Calculated properties

With PBE, we obtain for LaNiLi (P-62m) (-3.6% uniaxial strain along [0001]) a volume of 20.6 Å³ per atom. With PET-OMat-S (machine-learned potential), we obtain for KTlAl2F8 (Cmmm) a volume of 14.2 Å³ per atom. Calculations on ZnGa2S4 (Cccm) with PBEsol yield a calculated band gap of 0.32 eV. Calculations on an ultrathin sheet of VOBr (biaxially strained in plane by +0.75%) with BLYP yield a work function of 4.92 eV. With PBEsol, we obtain for BaCaZr2O6 (P4/mmm) (at the lattice parameters of BaSrZr2O6) a shear modulus (Hill average) of 76.56 GPa, a Young's modulus (Hill average) of 197.3 GPa, an elastic constant C11 of 317.1 GPa, an elastic constant C12 of 78.77 GPa and an elastic constant C13 of 72.15 GPa. With PET-MAD-S 1.6 (machine-learned potential), we obtain for CsRbPtCl3Br3 (R3m) an elastic constant C44 of 5.93 GPa. With PBE, we obtain for Co2Pt2TiGe (P-6m2) a calculated band gap of 0.00 eV. With PBEsol, we obtain for ScInGa2O6 (P-3m1) a mean electron effective mass of 0.30 electron masses. With PBE0@PBE, we obtain for YAl3N4 (Cmmm) (-1.5% equibiaxial strain in (001)) a calculated smallest direct gap of 3.560 eV. Calculations on ZnPb3 (P6_3/mmc) with PBEsol yield a density of states within about 0.2 eV of the Fermi level of 0.494 states/eV per atom. With PBE, we obtain for Ni6MnO8 (R-3m) (+1% biaxial strain in the (0001) plane, other dimensions held) a largest spin moment on one atom of 2.771 μB, an energy relative to the unstrained cell of 1.982 meV/atom and a mean in-plane stress, positive in tension of 3.633 GPa. With r2SCAN, we obtain for Co2NCl (P3m1) a net magnetic moment of 0.81 μB per atom. Calculations on HfWO5 (Pm) (at 5 gigapascals) with HSE06 yield a calculated band gap of 2.79 eV. Calculations on Ga5Al3P4As4 (P1) (on the lattice of In5Al3P4As4) with SevenNet-l3i5+D3(BJ) (machine-learned potential) (remark: without LO-TO splitting) yield a highest zone-center phonon frequency of 342 cm⁻¹. Calculations on W2MoO9 (Cmmm) with PET-MAD-S 1.6 (machine-learned potential) (remark: without LO-TO splitting) yield a highest zone-center phonon frequency of 929 cm⁻¹. With MACE-MPA-0 (machine-learned potential), we obtain for TiWC (P3m1) a formation energy of -0.49 eV per atom. Calculations on an ultrathin sheet of ZrTiSnSe6 with PBE yield an electron affinity of 5.32 eV. Calculations on In4NPAs2 (R3m) (under uniaxial strain of -4.5% in the [0001] direction) with LAK yield a density of states within about 0.2 eV of the Fermi level of 0.046 states/eV per atom. With revPBE, we obtain for WGeO4 (P2/c) (remark: doubtful: it includes the strain energy of another functional's geometry) an energy relative to the Pnna structure of 31.38 meV/atom. With PET-OMAD-S+D3(BJ) (machine-learned potential), we obtain for AlPS2Te2 (C2) a volume of 26.2 Å³ per atom. Experiment gives NaBr (rock-salt, Fm-3m) a band gap of 7.5 eV (approximate). Calculations on NaBr (Pm-3m) with r2SCAN yield a calculated smallest direct gap of 4.383 eV. Calculations on ZnO (P42/mnm) (+2% biaxial strain in the (001) plane) with r2SCAN yield a lowest optical phonon at the zone centre (negative if imaginary) of 71.53 cm⁻¹. With PBE+D2, we obtain for MoCrO5S (Pm) (-1.5% equibiaxial strain in (001)) a calculated band gap of 1.16 eV. With PBE, we obtain for NbN (Fm-3m) (at 1.5 gigapascals) a density of states within about 0.2 eV of the Fermi level of 0.521 states/eV per atom. Calculations on V2W3C2N3 (Pm) (+1.5% equibiaxial strain in (001)) with LDA (remark: doubtful) yield an energy relative to the unstrained cell of 11.77 meV/atom. With r2SCAN, we obtain for YAgTi2O6 (I-42m) a formation energy of -2.99 eV per atom. With PBE+U, we obtain for MgCrB3O7 (Cmme) a net magnetic moment of 0.00 μB per atom. With PET-MAD-S 1.6 (machine-learned potential), we obtain for TaNbMoP3 (P3m1) a bulk modulus of 176 GPa. Calculations on PdPt2NiSi4 (Pm) with r2SCAN yield a density of states within about 0.2 eV of the Fermi level of 0.274 states/eV per atom. With PBE, we obtain for tetragonal K2SnCl6 (+3.6% equibiaxial strain in (001)) a strain normal to the (001) plane of -3.053 %. Calculations on Ca2CoVO6 (Cm) with r2SCAN yield a net magnetic moment of 0.00 μB per atom. With PET-OMat-S (machine-learned potential), we obtain for Os4GeSi3 (R3) a volume of 14.1 Å³ per atom.